Q: What does mBJ give for Al2IrCoBe8 (space group P-4m2, no. 115) (superlattice with 2/2 periodicity)?
A: The median energy of optical transitions is 2.756 eV.

Q: What does DFT (PBEsol) give for MgCdTeSe (space group Cm) (2 + 2 superlattice)?
A: The electronic density of states near the Fermi level (within about 0.4 eV) is 0.136 states/eV per atom.

Q: What does r2SCAN meta-GGA give for Y3PdZn2 (space group P4/mmm)?
A: The formation energy per atom is -0.59 eV/atom.

Task: estimate the r2SCAN meta-GGA result for Cd2In2BiSbSe2 (space group Pm) (1 + 1 superlattice).
Answer: atomic volume 33.0 Å3/atom

Q: What does r2SCAN meta-GGA give for CuCo4Nb (space group F-43m, no. 216)?
A: The net spin moment is 0.91 Bohr magnetons per atom.

Q: What does DFT (PBEsol) give for SnPbCdZnRb4 (space group Cm, no. 8)?
A: The atomic volume is 39.7 Å3/atom.

Q: What does PET-OMAD-S (machine-learned potential) give for Ru2Al2Cu (space group P2/c, no. 13) (superlattice with 2/2 periodicity)?
A: The Hill-averaged shear modulus GH is 60.71 GPa, the VRH Young's modulus is 163.7 GPa, the VRH Poisson's ratio is 0.348, the polycrystalline longitudinal elastic wave velocity vl is 5.710 km s⁻¹, the transverse sound velocity vt of the polycrystalline aggregate is 2.755 km s⁻¹ and the Debye temperature from elastic wave velocities is 389.4 K.

Q: What does DFT (PBEsol) give for CaYS2 (space group P4/mmm)?
A: The formation energy per atom is -2.18 eV/atom.

Q: What does r2SCANh give for Y2SrSe4 (space group P2/m, no. 10)?
A: The theoretical band-gap energy is 2.21 eV.

Q: What does optPBE-vdW give for BaSi2 (space group P6/mmm, no. 191)?
A: The electronic density of states near the Fermi level (within about 0.4 eV) is 0.567 states/eV per atom.

Q: What does HSE06 hybrid DFT give for RuMnAs4 (space group P2/m, no. 10) (remark: doubtful: it includes the strain energy of another functional's geometry)?
A: The formation energy per atom is -0.31 eV/atom.

Task: estimate the DFT (PBEsol) result for Am2O2BrCl (space group P21/m, no. 11) (superlattice with 2/2 periodicity).
Answer: formation energy per atom -2.73 eV/atom

Task: estimate the rMS-RPBEl result for Sn3InAlSr2 (space group Cm, no. 8) (superlattice with 1/1 periodicity).
Answer: theoretical band-gap energy 0.00 eV

Task: estimate the rev-vdW-DF2 result for ZrSeHBr (space group R3m, no. 160).
Answer: effective mass of electrons 0.70 m_0

Task: estimate the r2SCAN meta-GGA result for SnCu4Sc (space group F-43m, no. 216).
Answer: formation energy per atom -0.21 eV/atom

Q: What does r2SCAN meta-GGA give for SnTe (space group P63/mmc, no. 194)?
A: The D_calc is 6.203 g/cm^3, the average nearest-neighbor distance is 3.212 Å, the a is 4.399 Å, the lattice constant c is 7.869 Å and the average distance from Sn to its 6 nearest neighbors is 3.212 Å.
When SnTe (Fm-3m) is measured, the density is 6.478 g/cm³.